Simulation summary

We ran DFT (PBEsol) on Ge2STe in Cm (-1% biaxial strain in the (100) plane) and found that its longest Ge bond length in the first coordination shell is 3.107 Å and its relative change in the (100) interplanar spacing is 1.034 %. When TiGeSi in Fdd2 (+0.8% biaxial strain in the (001) plane) is calculated with DFT (PBEsol), the longest Ge bond length in the first coordination shell is 2.830 Å and the relative change in the (001) interplanar spacing is -0.165 %. When Ge2SiC in Pmm2 (-1% uniaxial strain along [010]) is calculated with DFT (PBE), the longest Ge bond length in the first coordination shell is 2.514 Å and the average strain perpendicular to the loading direction is 0.244 %. We ran DFT (PBE) on ordered Sn0.25Si0.25Ge0.5 in No. 12 ((001) biaxial strain, ε = -2%) and found that its longest Ge bond length in the first coordination shell is 2.675 Å and its relative change in the (001) interplanar spacing is 1.382 %.